Computed values

## bare β-Si3N4 (0001) surface, surface Si atom (bonded to 3 N, and to F of the adsorbate; 0.4 Å below the adsorbate-free surface's top heavy atom) beside intact adsorbed octafluorocyclobutane, surface coverage 0.67 nm⁻²
HSE06 ΔSCF on r2SCAN+rVV10 geometries results
remark: its lab check passed, but had no case like this; the surface is metastable, as it has a lower form; at best metastable, as a reacted form is lower
Si 2p3/2 core-level binding energy (CLBE, from the surface's pre-adsorption vacuum level, aligned to one measured peak): 107.67 eV
ΔE_B(Si 2p3/2) relative to the substrate line: 0.85 eV

## H/Si(110) (1 ML, one H on each top Si), surface Si atom (bonded to 2 H and 2 Si; 0.2 Å above the adsorbate-free surface's top heavy atom) beside reacted ClF3 (split into Cl (on Si) and 3 × F (on Si)), surface coverage 0.80 nm⁻²
HSE06 ΔSCF on r2SCAN+rVV10 geometries results
remark: other products may be lower
Si 2p3/2 core-level binding energy (CLBE, from the surface's pre-adsorption vacuum level, aligned to one measured peak): 104.17 eV
ΔE_B(Si 2p3/2) relative to the substrate line: 0.21 eV